Simulation summary

Calculations on rhombohedral AgCrSeTe (R3m) (+3% isotropic strain within the (0001) plane) with HSE06 (remark: doubtful: it includes the strain energy of another functional's geometry) yield a strain energy Es of -0.635 meV/atom. With SevenNet-0 (machine-learned potential), we obtain for YScInAlO6 (R3) (+3% uniaxial strain along [1-100], other dimensions held) a strain energy Es of 9.076 meV/atom and a stress along the uniaxial loading direction (positive for tension) of 7.779 GPa. Calculations on rhombohedral TaTi₄C₅ (R-3m) (uniaxial strain ε = +1.5% along [0001]) with GFN1-xTB (tight binding) yield a strain energy Es of 2.233 meV/atom and a stress along the uniaxial loading direction (positive for tension) of 5.337 GPa. With GFN1-xTB (tight binding), we obtain for Ti3V2N5 (R-3m) (+1% uniaxial strain along [0001]) a strain energy Es of 0.947 meV/atom and a stress along the uniaxial loading direction (positive for tension) of 2.438 GPa. Calculations on tetragonal ordered Hg₀.₅Zn₀.₅Te (P-4m2) (uniaxial strain ε = -2.25% along [110]) with PBE yield a strain energy Es of 1.521 meV/atom and a stress along the uniaxial loading direction (positive for tension) of -0.608 GPa. Calculations on trigonal SiC₂ (P-3m1) (+0.5% isotropic strain within the (0001) plane) with PBEsol yield a strain energy Es of 0.432 meV/atom and a ⟨σ∥⟩ (tension positive) of 2.706 GPa. With PET-MAD-S 1.6 (machine-learned potential), we obtain for half-Heusler TiPtGe (F-43m) (-1% isotropic strain within the (111) plane) a strain energy Es of 2.989 meV/atom and a ⟨σ∥⟩ (tension positive) of -2.837 GPa. Calculations on cubic FeAl₂O₄ (Fd-3m) (+2% [110] uniaxial strain, lateral dimensions fixed) with MACE-MPA-0 (machine-learned potential) yield a strain energy Es of 3.684 meV/atom and a stress along the uniaxial loading direction (positive for tension) of 5.794 GPa.